First-principles data

Task: estimate the HISS result for interstitial hydrogen close to the interface between Al2O3 and Al0.25Ga0.75N(0001) (1.4 Å into the amorphous Al2O3 from interface 1, the Ga face, (0001), of Al0.25Ga0.75N against Al2O3, bonded to 1 H at charge +1, bonded to 1 Al + 1 Ga at charge -1) (remark: one site in one model; the defect moves or rebonds away from this site; its depth differs with its charge; the same calculation in HSE06 missed its lab check).
Answer: transition level above valence band of Al0.25Ga0.75N (+1/-1) 3.39 eV